DFT results

Calculations on GeMgS3SeZn (space group P1, triclinic) with r²SCAN yield a static εr of 8.2.
With GGA-PBEsol, we obtain for C2CaN2Se2 (space group C2/c, monoclinic) a static εr of 8.6.
Calculations on Ag2AsCl6K (space group R-3, rhombohedral) with r²SCAN yield a static εr of 20.9.
Calculations on Al4GaP5 (space group I-4, tetragonal) (under biaxial strain of +1% in the (110) plane, other dimensions fixed) with r²SCAN yield a static εr of 10.0.
Calculations on O2Si (space group P6_322, hexagonal) (+3.38% shear, axes [11-20] and [1-100]) with GGA-PBEsol yield a static εr of 3.9. When unstrained O2Si (amorphous, quartz glass) is measured, the static permittivity is 3.8.
Calculations on AlKS2 (space group Ama2, orthorhombic) with GGA-PBEsol yield a static εr of 9.8.
With r2SCAN+D3(BJ)-ATM, we obtain for AuCs3Rb2Sb2 (space group R-3m, rhombohedral) a static εr of 11.8.
Calculations on Al4CO3S (space group Cmc2_1, orthorhombic) with GGA-PBEsol yield a static εr of 8.9.
With r2SCAN+D3(BJ)-ATM, we obtain for BaAl2O4 (space group P6322) (+1.8% shear strain between [1-100] and [0001]) a static εr of 11.5.
Calculations on NaSTl (space group P4/nmm, tetragonal) with GGA-PBEsol yield a static εr of 23.4.
Calculations on Ga2N4SnZn (space group I-42m, tetragonal) with GGA-PBEsol (remark: doubtful) yield a static εr of 12.3.
With r²SCAN, we obtain for AgAl2CuTe4 (space group I-4, tetragonal) (+2% biaxial strain parallel to (100)) a static εr of 10.1.
With GGA-PBEsol, we obtain for AlIn4P5 (space group I-4m2, tetragonal) (remark: doubtful) a static εr of 13.3.
With r²SCAN, we obtain for AgMgRbTe2 (space group I-4m2, tetragonal) (under uniaxial strain of -1% in the [001] direction) a static εr of 10.2.
With GGA-PBEsol, we obtain for orthorhombic BaSi2 (-0.8% biaxial strain parallel to (010)) (remark: doubtful) a static εr of 20.6.
Calculations on AlNaO6Pb2 (space group R3, rhombohedral) with GGA-PBEsol (remark: doubtful) yield a static εr of 15.0.
With r²SCAN, we obtain for Ag2BiBr3Cl3Na (space group P1, triclinic) a static εr of 12.1.
With r²SCAN, we obtain for F6InSb (space group C2/m, monoclinic) (+1.5% shear, axes [100] and [010]) a static εr of 9.7.
Calculations on Cs4SeS5 (space group Cm) (on the lattice of Fr4SeS5) with r²SCAN yield a static εr of 7.6.
With GGA-PBEsol, we obtain for H5KNa4 (space group R-3m, rhombohedral) a static εr of 9.6.
Calculations on CaGe4O9 (space group C2, monoclinic) (-0.5% biaxial strain parallel to (010)) with GGA-PBEsol yield a static εr of 13.7.
With GGA-PBEsol, we obtain for Al2Ga2InP5 (space group Imm2, orthorhombic) a static εr of 12.0.
Calculations on Ba2Cl2FH (space group P-4m2, tetragonal) with r²SCAN yield a static εr of 8.4.
Calculations on Sc3Al2GaN6 (space group P3m1) with GGA-PBEsol yield a static εr of 12.2.